Computed values

Formula & Symmetry & System & Method & Remark & Result \\
\hline
Mg$_{2}$SeTe & Cm, monoclinic & fluorine substitutional on selenium, 2a position (0.93, 0, 0.29), optimal growth conditions for forming this defect & r2SCAN+rVV10 with HSE06 band edges & - & formation energy at the VBM for charge state +1 -0.33 eV; formation energy at the VBM for charge state 0 1.87 eV; formation energy at the VBM for charge state -1 4.26 eV \\
spinel MgSe$_{4}$Y$_{2}$ & - & lithium substitutional on magnesium, optimal growth conditions for forming the defect & r2SCAN+rVV10 with HSE06 band edges & further charges may be stable & formation energy at the VBM for charge state 0 1.24 eV; formation energy at the VBM for charge state -1 1.48 eV \\